Calculated properties

polar α-In₂Se₃-type monolayer In₂S₃ covered with a monolayer of MoSe₂ (2×2 on √3×√3 cells, rotated by 30°, the polar layer strained to fit, the polar layer's dipole towards MoSe2, which lies on its fourfold side) was studied in r²SCAN+rVV10 (remark: not checked against measurements), where its change in electrostatic potential from the vacuum below to the vacuum above equals 1.649 V.
Within rev-vdW-DF2, 1L-PtS₂ on polar 1L-CuGaP₂Se₆ (√3×√3 on 1×1 cells, rotated by 30°, the polar layer strained to fit, the polar layer's dipole away from PtS2, which lies on its side without the Cu) (remark: not checked against measurements; the polarity is only the starting one, as the polar layer doesn't keep both) is found to have a change in electrostatic potential from the vacuum below to the vacuum above of -0.473 V.
monolayer SnSe2 on a polar monolayer of α-In2Se3-type Ga2Se3 (1×1 on 1×1 cells, the polar layer strained to fit, the polar layer's dipole away from SnSe2, which lies on its sixfold side) was studied in optB86b-vdW (remark: not checked against measurements), where its change in electrostatic potential from the vacuum below to the vacuum above equals -1.106 V.
monolayer Bi2Se3 on a polar monolayer of α-In2Se3 (1×1 on 1×1 cells, the polar layer strained to fit, the polar layer's dipole away from Bi2Se3, which lies on its sixfold side) was studied in optB86b-vdW (remark: not checked against measurements), where its change in electrostatic potential from the vacuum below to the vacuum above equals -1.011 V.
Within HSE06-D3(BJ) on r²SCAN+rVV10 geometries, polar α-In₂Se₃-type monolayer In₂S₃ covered with a monolayer of HfSe₂ (1×1 on 1×1 cells, the polar layer strained to fit, the polar layer's dipole towards HfSe2, which lies on its fourfold side) (remark: not checked against measurements) is found to have a change in electrostatic potential from the vacuum below to the vacuum above of 1.746 V.